First-principles data

Si (elemental silicon), substitutional Sb atom complexed with a substitutional C atom (Sb_Si–C_Si), net spin 0 μB at charge +1 and 1 μB at charge 0
functional: HISS + one-dimensional multiphonon theory with HSE06 coupling
remark: the pair isn't bound at some charges; the carrier changes its orbital on the way; such values missed their lab check badly, and real capture can be far faster
direct multiphonon hole capture cross-section at 300 K, charge state 0: 8.8e-17 cm²

α-aluminum(III) oxide, substitutional F impurity at the O site (F_O), net spin 1 μB at charge 0 and 0 μB at charge -1
functional: DD-r²SCAN + one-dimensional multiphonon theory with HSE06 coupling
remark: one charge is never the lowest (negative U); it has rearranged away from the named sites; one vibration describes it poorly; near or past the s-wave limit, so it only shows fast capture; such values missed their lab check badly, and real capture can be far faster
σ_n(T = 300 K) for direct multiphonon capture of an electron at a defect of charge 0: 5.4e-13 cm²

rutile (titanium(IV) oxide), substitutional Hg impurity at the Ti site (Hg_Ti), net spin 1 μB at charge -1 and 0 μB at charge -2
functional: r²SCAN + one-dimensional multiphonon theory with HSE06 coupling
remark: one charge is never the lowest (negative U); depends on the cell's size; the host also self-traps holes; other routes probably dominate; such values missed their lab check badly, and real capture can be far faster
direct multiphonon hole capture cross-section at 300 K, charge state -2: 9.7e-19 cm²

β-Ga2O3 (C2/m), Zr on Ga's site next to a vacancy of Ga, on the Ga site with 4 O neighbours at a mean 1.84 Å and the Ga site with 4 O neighbours at a mean 1.84 Å, net spin 2 μB at charge 0 and 1 μB at charge -1
functional: DD-r²SCAN + one-dimensional multiphonon theory with HSE06 coupling
remark: it has rearranged away from the named sites; one charge is never the lowest (negative U); from an extrapolated curve; such values missed their lab check badly, and real capture can be far faster
σ_n(T = 300 K) for direct multiphonon capture of an electron at a defect of charge 0: 4.7e-20 cm²